Calculated properties

Within r²SCAN, BiInO4 in P21/c is found to have a mean atomic volume of 13.4 A^3/atom.

Sr4ON2 in P2/m was studied in r²SCAN, where its mean atomic volume equals 23.4 A^3/atom.

Within HSE, HfTi2O5 in P21/c is found to have a mean atomic volume of 10.8 A^3/atom.

Within r²SCAN, Zn3Ge3N4 in I212121 is found to have a mean atomic volume of 12.8 A^3/atom.

Within r²SCAN, Cr2Mn3H5 in P-3m1 is found to have a mean atomic volume of 7.5 A^3/atom.

Within r2SCAN+rVV10, BiMoSbSe5 in P21/c is found to have a mean atomic volume of 25.9 A^3/atom.

Within r2SCAN+U+rVV10, LaVF7 in P-1 is found to have a mean atomic volume of 13.2 A^3/atom.

Within r2SCAN+U, KSr2Ni2O6 in C2 is found to have a mean atomic volume of 12.8 A^3/atom.